Computed values

Si0.5Ge0.5(100)-(2×1), with one H on each dimer atom, recoil ejection of H from the surface, kick along the outward normal to the H atom, which has 1 H-Ge bond to the surface and is outermost, 1.22 nm² cell at 0 K | r2SCAN molecular dynamics (remark: not checked against measurements) | outward kinetic energy left to the H once it has escaped (estimated after a recoil of 3.324 eV): 0.09 eV | outward kinetic energy left to the H once it has escaped (estimated after a recoil of 4.738 eV): 1.53 eV